Calculated properties

Compound & Space group & System & Theory & Remark & E_surf [J m⁻²] \\
\hline
Pb4CdS5(100) & Immm & 6.1 Å film & vdW-DF2 & doubtful: it includes the strain energy of another functional's geometry & 0.56 \\
Ca2Au2Zn(100) & P4/mbm & 7.3 Å film & DFT (r2SCAN) & - & 0.80 \\